{"formula": "CdSiP2 chalcopyrite", "xc": "r2SCAN meta-GGA", "density ρ [g/cm3]": 3.97, "ΔE vs. competing phases [meV/atom]": -114, "E_coh [eV per atom]": 3.42, "observed": "density = 3.997 g/cm³ (chalcopyrite, X-ray)"}
{"formula": "Rh2InTe", "sg": "P21/c, #14", "xc": "r2SCAN meta-GGA", "density ρ [g/cm3]": 9.85, "ΔE vs. competing phases [meV/atom]": 43, "E_coh [eV per atom]": 4.30, "electronic density of states at the Fermi level N(EF) [per eV per atom]": 0.30}
{"formula": "PtTl3", "sg": "P6322, #182", "xc": "r2SCAN meta-GGA", "density ρ [g/cm3]": 11.85, "ΔE vs. competing phases [meV/atom]": 49, "E_coh [eV per atom]": 3.03, "electronic density of states at the Fermi level N(EF) [per eV per atom]": 0.47}
{"formula": "ZrTi2C2", "sg": "R-3m, #166", "xc": "r2SCAN meta-GGA", "density ρ [g/cm3]": 5.21, "ΔE vs. competing phases [meV/atom]": 96, "E_coh [eV per atom]": 6.86, "electronic density of states at the Fermi level N(EF) [per eV per atom]": 0.58}
{"formula": "η-Ti4Zn2N", "xc": "r2SCAN+rVV10", "density ρ [g/cm3]": 5.84, "ΔE vs. competing phases [meV/atom]": 81, "E_coh [eV per atom]": 4.71, "electronic density of states at the Fermi level N(EF) [per eV per atom]": 0.70}
{"formula": "Ti3C2N", "sg": "Immm, #71", "xc": "r2SCAN meta-GGA", "density ρ [g/cm3]": 5.06, "ΔE vs. competing phases [meV/atom]": -4, "electronic density of states at the Fermi level N(EF) [per eV per atom]": 0.25}
{"formula": "layered perovskite K2SrTa2O7", "xc": "r2SCAN meta-GGA", "density ρ [g/cm3]": 6.16, "ΔE vs. competing phases [meV/atom]": -44, "E_coh [eV per atom]": 6.28}
{"formula": "CdP2", "sg": "Pna21, #33", "xc": "r2SCAN meta-GGA", "density ρ [g/cm3]": 4.13, "ΔE vs. competing phases [meV/atom]": -45, "E_coh [eV per atom]": 2.82, "observed": "density = 4.19 g/cm³ (α, single crystal, directly measured density)"}
{"formula": "Sr2AlNbO6", "sg": "Fm-3m, #225", "xc": "r2SCAN meta-GGA", "density ρ [g/cm3]": 5.50, "ΔE vs. competing phases [meV/atom]": -47, "E_coh [eV per atom]": 6.36}
{"formula": "L12 MnPt3", "xc": "r2SCAN meta-GGA", "density ρ [g/cm3]": 17.79, "ΔE vs. competing phases [meV/atom]": -40, "E_coh [eV per atom]": 5.56, "electronic density of states at the Fermi level N(EF) [per eV per atom]": 0.72}
{"formula": "NaTb3Se4", "sg": "Pm-3m, #221", "xc": "r2SCAN+rVV10", "density ρ [g/cm3]": 7.09, "ΔE vs. competing phases [meV/atom]": -1, "electronic density of states at the Fermi level N(EF) [per eV per atom]": 0.22}
{"formula": "ScVO3", "sg": "Ibca, #73", "xc": "r2SCAN+U", "density ρ [g/cm3]": 4.29, "ΔE vs. competing phases [meV/atom]": 11}
{"formula": "Ti15NbS32", "sg": "R-3m, #166", "xc": "r2SCANh", "density ρ [g/cm3]": 3.23, "ΔE vs. competing phases [meV/atom]": 21}
{"formula": "Ag24TaSb7S32", "sg": "Cm, #8", "xc": "r2SCANh", "density ρ [g/cm3]": 4.99, "ΔE vs. competing phases [meV/atom]": 0}
{"formula": "BaSb2F12", "sg": "P-1, #2", "xc": "r2SCAN+rVV10", "density ρ [g/cm3]": 4.86, "ΔE vs. competing phases [meV/atom]": -52, "E_coh [eV per atom]": 4.17}
{"formula": "Cu3GeP7", "sg": "P21/m, #11", "xc": "r2SCAN meta-GGA", "density ρ [g/cm3]": 4.39, "ΔE vs. competing phases [meV/atom]": 24, "E_coh [eV per atom]": 3.71}
{"formula": "Y4AsS3", "sg": "I4/mmm, #139", "xc": "r2SCAN meta-GGA", "density ρ [g/cm3]": 4.96, "ΔE vs. competing phases [meV/atom]": -1, "E_coh [eV per atom]": 5.70, "electronic density of states at the Fermi level N(EF) [per eV per atom]": 0.41}
{"formula": "Cd32Te32Cl", "sg": "P-43m", "case": "no spin", "xc": "r2SCAN+rVV10", "density ρ [g/cm3]": 5.74, "E_coh [eV per atom]": 2.41, "electronic density of states at the Fermi level N(EF) [per eV per atom]": 0.204}
{"formula": "YSb3Se6", "sg": "P21/m, #11", "xc": "r2SCAN meta-GGA", "density ρ [g/cm3]": 5.35, "ΔE vs. competing phases [meV/atom]": 14, "E_coh [eV per atom]": 3.44}
{"formula": "Zn4Fe4Rh3VO16", "sg": "C2/m, #12", "xc": "HSE06 hybrid DFT", "density ρ [g/cm3]": 6.06, "ΔE vs. competing phases [meV/atom]": -1}
{"formula": "Cd5TeSe4", "sg": "Imm2", "xc": "r2SCAN+rVV10", "density ρ [g/cm3]": 5.65, "ΔE vs. competing phases [meV/atom]": 7, "E_coh [eV per atom]": 2.67}
{"formula": "VCoP", "sg": "Pnma, #62", "xc": "r2SCAN+rVV10", "density ρ [g/cm3]": 6.91, "ΔE vs. competing phases [meV/atom]": -154, "E_coh [eV per atom]": 5.34, "electronic density of states at the Fermi level N(EF) [per eV per atom]": 0.08}
{"formula": "Hf4PtAg", "sg": "P4/mmm, #123", "xc": "r2SCAN+rVV10", "density ρ [g/cm3]": 14.31, "ΔE vs. competing phases [meV/atom]": 26, "E_coh [eV per atom]": 6.45, "electronic density of states at the Fermi level N(EF) [per eV per atom]": 0.53}
{"formula": "Ti3CP", "sg": "Cmcm, #63", "xc": "r2SCAN meta-GGA", "density ρ [g/cm3]": 4.75, "E_coh [eV per atom]": 6.16, "electronic density of states at the Fermi level N(EF) [per eV per atom]": 0.452}